r²SCAN predicts that RuPt2PdSi4 [Pm, monoclinic] has a ⟨d⟩ from the Ru site to its 10 NNs of 2.618 Å.

r²SCAN predicts that Pt2RuNiSi4 [Pm] has a ⟨d⟩ from the Ru site to its 10 NNs of 2.593 Å.